Computed values

Crystal, Symmetry, Case, Functional, Remark, Result
bixbyite In2O3, "Ia-3, No. 206", "indium-site hafnium paired with a fluorine interstitial, charge +1, spin 1/2, on the In site with 6 O at a mean 2.19 Å, about C1 symmetry, nucleus: In with 6 O at 2.11 to 2.34 Å, 2.34 Å from the atom with the most spin", r²SCAN on HSE06 geometries, "a lower, rearranged state exists; the sign means little, as η is near 1", CQ(¹¹⁵In) 137 MHz
cubic Sc2O3, Ia-3, "F on O's site next to Zr on Sc's site, charge 0, on the Sc site with 6 O at 2.08 to 2.16 Å, atom: O with 3 Sc at 2.13 to 2.17 Å, 1 Zr at 2.15 Å and 1 F at 2.76 Å, 2.2 Å from the defect", HSE06 ΔSCF on r²SCAN geometries, such values missed their lab check, ΔBE(O 1s) vs. defect-free bulk 0.33 eV